formula  space group  functional  result
Sr5Sb3F  I4/mcm  r2SCAN+rVV10  electric field gradient Vzz at F 0.156 ×10²¹ V/m²; η of the EFG at F 0.00
inverse perovskite InLu3N  -  r²SCAN  electric field gradient Vzz at Lu -36.0 ×10²¹ V/m²; η of the EFG at Lu 0.00; modulus of the lutetium nuclear quadrupole coupling e²Qq/h 3037 MHz; frequency of the uppermost Lu NQR line 651 MHz; electric field gradient Vzz at In 0.00 ×10²¹ V/m²; electric field gradient Vzz at N 0.00 ×10²¹ V/m²
V2CdO6  C2/m  r²SCAN  electric field gradient Vzz at Cd 6.37 ×10²¹ V/m²; η of the EFG at Cd 0.61; electric field gradient Vzz at V 1.56 ×10²¹ V/m²; η of the EFG at V 0.71; modulus of the vanadium nuclear quadrupole coupling e²Qq/h 1.96 MHz; frequency of the uppermost V NQR line 0.398 MHz
GaCd2Pd  P63/mmc  r²SCAN  electric field gradient Vzz at Ga 12.5 ×10²¹ V/m²; η of the EFG at Ga 0.00; modulus of the gallium nuclear quadrupole coupling e²Qq/h 51.8 MHz; frequency of the uppermost Ga NQR line 25.9 MHz